DFT results

cubic Pd2AgSb (palladium silver antimonide) in Fm-3m | DFT (r2SCAN) | a: 6.493 Å | density ρ: 10.74 g cm⁻³ | average distance from each atom to its closest neighbor: 2.811 Å | shortest interatomic contact: 2.811 Å
Sn2Ge13Si in P3m1, neutral Si-on-Ge antisite (site 12 of 13), 48-atom cell, from the pure elements | AM05 | ΔEf: 0.12 eV